Computed values

Task: estimate the r²SCAN on r²SCAN+rVV10 geometries result for a surface N atom (bonded to 3 Ga, and to O of the adsorbate; 0.1 Å below the adsorbate-free surface's top heavy atom) beside reacted RuO4 (split into O3Ru (on Ga and N) and O (on Ga)) on pristine GaN(10-10) (coverage 1.01 per nm²) (remark: other products may be lower).
Answer: Bader charge of N (ground state) -0.86 e

Task: estimate the ωB97X-D3(BJ) result for gaseous PtH(SiCl3)Cl2(CO)2.
Answer: dipole moment 4.36 D

Q: What does LAK on r²SCAN geometries give for a Zn atom (with a share of the trapped electrons; neighbours O at 1.95, 2.05 and 2.06 Å; nearest metal Ga at 2.46 Å; 4.11 Å from the defect) at interstitial H (charge -1; as a hydroxyl; nearest metals Ga at 2.4 Å, Ga at 2.5 Å, Zn at 2.8 Å, Ga at 2.9 Å and Ga at 3.0 Å) in amorphous Ga-Zn oxide (Ga:Zn = 5:1) (remark: such values missed their lab check; a learned potential made the glass; metals trap two of the electrons; includes a lasting rearrangement of the glass; the sign means little, as η is near 1)?
A: The quadrupole coupling C_Q of ⁶⁷Zn is 19.2 MHz and the field-gradient asymmetry η is 0.92.

Q: What does r²SCAN on r²SCAN+rVV10 geometries give for a Co atom (in CHCoO2; bonded to 2 O and C, and to 2 O of the surface) of the adsorbed product of the step O-Co(C5H5)* + HCOOH → O-Co(O2CH)* + CpH (earlier: CoCp2 binds at O-H and loses Cp as CpH) on α-cristobalite SiO2(101) with 4.9 single silanols per nm² (coverage 0.61 per nm²) (remark: the product may have lower forms; less sure, as electrons probably drifted into a level that the hole pulls down)?
A: The Bader charge of Co (with the core hole, counting its charge) is 1.21 e, the local spin moment of Co (with the core hole) is 1.61 μB and the adsorbate's gain of Bader electrons with the core hole (which overstates the charge transfer) is 0.69.

Task: estimate the r2SCAN result for chromium interstitial migration in Ti2N (P42/mnm).
Answer: magnetic moment of Cr (at the transition state) 0.32 μB, relaxation volume (at the transition state) 9.9 Å³, shortest Cr-Ti distance (at the transition state) 2.02 Å and shortest Cr-N distance (at the transition state) 2.21 Å

Q: What does r2SCAN give for interstitial Cd in W2C (P-31m) (remark: not checked against measurements)?
A: The solution energy (against bulk Cd) is 7.25 eV.

Task: estimate the DD-PBE0 on HSE06 geometries result for F on O's site next to Zr on Hf's site in monoclinic HfO2 (P21/c) (charge 0, spin 1/2, on the O site with 3 Hf at a mean 2.08 Å, about C1 symmetry, nucleus: Hf with 7 O at 2.04 to 2.25 Å, 5.79 Å from the atom with the most spin) (remark: hardly checked against measurements for such a metal; the isotropic part lacks core polarization).
Answer: isotropic ¹⁷⁷Hf hyperfine coupling a 5.25 MHz and axial ¹⁷⁷Hf hyperfine coupling b (A∥ = a + 2b) -0.16 MHz

Q: What does ωB97M-V/SMD//B3LYP-D4 give for TS1 for Si–N bond cleavage in Si(NH2)2(OH)–N(SiH3)2 (silicon nitride cluster model) by H2PO4⁻ in water (3 further explicit waters, etchant at 1 mol/L, associative path; at this point: Si-O forms)?
A: The Si-N Wiberg bond order (bond to the leaving group) is 0.73, the intrinsic atomic orbital charge on the central Si is 1.78 e, the intrinsic atomic orbital charge on the leaving N is -1.34 e and the Si-O Wiberg bond order (forming bond) is 0.16.

Task: estimate the HSE06 on r²SCAN geometries result for an H atom (neighbours Ga at 1.64 Å (which has 4 O), Zn at 1.68 Å (3 O); nearest O at 2.43 and 2.59 Å) at an O vacancy holding one H (charge 0; as H on metal; the missing O was bonded to 1 In, 1 Ga and 2 Zn; nearest metals Zn at 1.9 Å, Ga at 1.9 Å, Zn at 2.4 Å, In at 2.4 Å and Ga at 2.6 Å) in a-In–Ga–Zn–O with cation ratio In:Ga:Zn = 3:2:1 (remark: not checked against measurements; a learned potential made the glass; this form is never the stable one in HSE06).
Answer: isotropic ¹H hyperfine coupling 15.1 MHz, principal ¹H hyperfine value (smallest in size) 11.5 MHz, principal ¹H hyperfine value (middle in size) 12.6 MHz and principal ¹H hyperfine value (largest in size) 21.1 MHz

Task: estimate the r2SCAN result for S at a vacancy trap on the Zr sublattice of ZrN (Fm-3m) (remark: not checked against measurements; the lowest interstitial has a host atom off its site, which may take a high barrier to reach; in the undisturbed crystal it would dissolve less, bind to vacancies much more strongly and perhaps move faster; the small cell strains the interstitial, raising its energy).
Answer: log10 of the vacancies per host atom needed to trap half of the S (100 °C) -23.8, log10 of the vacancies per host atom needed to trap half of the S (400 °C) -13.3 and log10 of the vacancies per host atom needed to trap half of the S (800 °C) -8.4

Q: What does RPBE//rev-vdW-DF2 give for CCO(ads) on Ir(100) (remark: the same calculation in rev-vdW-DF2 missed its lab check)?
A: The formation energy (against CH4(g), H2O(g) and H2(g)) is 3.05 eV.

Q: What does r2SCAN give for an ordered alloy with C substituting for 1 of 8 N atoms in AlN (P63mc) (wurtzite structure, neutral Al8N7C cell of symmetry Cm, in tension along [0001], other stresses relaxed) (remark: the structure may change to another form before the highest stress; the cell distorts with no load, and only one orientation of that was followed)?
A: The volume change (at 18.4% tensile strain) is 14.1 %.

Q: What does transition-state theory on PBEsol with r²SCAN+rVV10's prefactor give for an isolated Sb adatom on H-terminated 4H-SiC(0001) (one H per topmost Si) (remark: the same calculation in r2SCAN+rVV10 missed its lab check on barriers; it may desorb before it hops; it has partly or wholly broken a bond of the surface)?
A: The rate per path of hopping in the easiest direction (25 °C) is 8.1e-19 s⁻¹, the rate per path of hopping in the easiest direction (100 °C) is 1.9e-12 s⁻¹, the rate per path of hopping in the easiest direction (250 °C) is 3.5e-05 s⁻¹ and the rate per path of hopping in the easiest direction (400 °C) is 0.37 s⁻¹.

Q: What does r2SCAN give for one impact of a neutral 75 eV Ar atom on bare Si(100)-p(2×2) surface with asymmetric dimers (incident along the normal, aimed at a point 0.1 Å from the middle of the widest gap between the top atoms, on a line that passes 2.00 Å from Si 1.4 Å below the top and 0.10 Å from Si 2.7 Å below the top, slab at 0 K, at the moment of the greatest force on the projectile) (remark: not checked against measurements; one trajectory, not a mean)?
A: The potential energy (relative to the slab at rest and the projectile far away) is 34.15 eV.

Task: estimate the LDA result for antipolar Pbca-ZrO2 with 6.25% of the host cations replaced by tin (clamped to the polar phase's (001) plane at 0% biaxial strain, in its own lowest orientation, one quasi-random Zr30Sn2O64 cell) (remark: not checked against measurements).
Answer: shortest edge of the pseudocubic cell 4.988 Å, middle edge of the pseudocubic cell 5.014 Å and longest edge of the pseudocubic cell 5.217 Å

Q: What does HSE06 give for the (Al_Ga + Mg_Ga) complex in monoclinic Ga2O3 (in its lowest form at each charge) (remark: the supercell may bias an open shell's anisotropy; not checked against measurements)?
A: The change in formation energy at a hydrostatic volume change of -1.5% (charge 0) is 6 meV, the change in formation energy at a hydrostatic volume change of +1.5% (charge 0) is -11 meV, the change in formation energy at -2% biaxial strain in the (001) plane (charge 0) is 7 meV, the change in formation energy at +2% biaxial strain in the (001) plane (charge 0) is -29 meV, the change in formation energy at -1% strain under uniaxial stress along [100] (charge 0) is 0 meV and the change in formation energy at +1% strain under uniaxial stress along [100] (charge 0) is 0 meV.

Task: estimate the HISS result for V_Ga near the interface of SiO2 on polar GaN surfaces (0.6 Å into the GaN from interface 1, the Ga face, (0001), of GaN against SiO2, at a site bonded to 3 N + 1 O) (remark: one site in one model; a metastable level in HSE06; a nearby site is lower; a lower state of another sort isn't counted; includes a wider rearrangement of the stack; the carrier is trapped on other atoms nearby; the same calculation in HSE06 missed its lab check).
Answer: transition level above valence band of GaN (0/-1) 3.12 eV

Q: What does HSE06 give for As vacancy close to the GaAs(110)/HfO2 interface (5.0 Å into the GaAs from interface 1, the upper (110) face of GaAs against HfO2, at a site bonded to 4 Ga) (remark: one site in one model; one charge is only metastable; the defect moves or rebonds away from this site; this method missed its lab check; includes rebonding)?
A: The vertical level above valence band of GaAs (charge -1 to -2) is 1.61 eV, the relaxation energy after the vertical transition (charge -1 to -2) is 0.35 eV, the vertical level above valence band of GaAs (charge -2 to -1) is 0.33 eV, the relaxation energy after the vertical transition (charge -2 to -1) is 0.94 eV and the mass-weighted displacement ΔQ between the charge states (-1/-2) is 20.5 amu^½ Å.

Q: What does PBEsol give for vacancy-compensated Sc-doped Pca2₁ Hf0.5Zr0.5O2, Sc on 12.5% of cation sites and vacancies on 3.12% of O sites ((111) film at -2% biaxial strain, one quasi-random Hf14Zr14Sc4O62 cell, uniform polarization reversal through the tetragonal structure) (remark: the same calculation in r2SCAN+rVV10 missed its lab check; the polar phase is strongly distorted; real films switch at far lower fields)?
A: The intrinsic coercive field from the path's steepest slope (forward) is 4.4 MV/cm and the intrinsic coercive field from the path's steepest slope (backward) is 3.3 MV/cm.

Q: What does DD-PBE0 on HSE06 geometries give for the point defect Ta_i in α-Al2O3 (R-3c) (charge 0, spin 1/2, about C1 symmetry, nucleus: Al with 5 O at 1.79 to 2.05 Å, 2.31 Å from the atom with the most spin) (remark: the isotropic part lacks core polarization)?
A: The isotropic ²⁷Al hyperfine coupling a is -36.4 MHz and the axial ²⁷Al hyperfine coupling b (A∥ = a + 2b) is 0.62 MHz.

Q: What does RPBE ΔSCF on r²SCAN+rVV10 geometries give for a Si atom (in ClH2Si; bonded to 2 H and Cl, and to 4 Cu of the surface) of the adsorbed product of the step SiH2Cl2 → SiH2Cl* + Cl* on bare Cu(100) slab (coverage 0.99 per nm²) (remark: not checked against measurements; the product may have lower forms)?
A: The core-level Si 2p3/2 binding-energy shift (relative to Si bonded to 2 H and 2 Cl in gaseous SiH2Cl2, after adding the adsorbate-free surface's work function) is -3.80 eV.

Q: What does RPBE give for a lone Mg adatom on stepped Ru(0001) at the B step (triangular microfacet) (remark: the same calculation in r2SCAN+rVV10 missed its lab check on metal adatoms)?
A: The adsorption energy at the step's foot, from the free atom (negative if bound) is -2.334 eV.

Q: What does rev-vdW-DF2 give for the band of the Hf-O stretch of OH bonded to Ge and Hf (mixed with the antisymmetric Hf-Cl stretch of Cl bonded to Hf; one mode per cell) at the reacting site after the step O-H* + HfCl4 → O-HfCl3* + HCl on Ge(100)-(2×1), with one OH and one H on each dimer, and every OH on the same side of the row (1.3 nm² cell) (remark: not checked against measurements; the product may have lower forms)?
A: The infrared intensity (per cell, field normal to the surface) is 3.0 km/mol.

Q: What does BEEF-vdW on rescaled rev-vdW-DF2 geometries give for the Rh_Zr defect 4.3 Å beneath the Si-terminated (021) surface of ZrSi2 (axes c < a < b) (remark: the same calculation in rev-vdW-DF2 missed its lab check on pure metals)?
A: The substitution energy (Rh taken from solid Rh, Zr returned to solid Zr) is 2.54 eV and the segregation energy (from the like site 4.6 Å deep, negative if this site is favored) is 0.18 eV.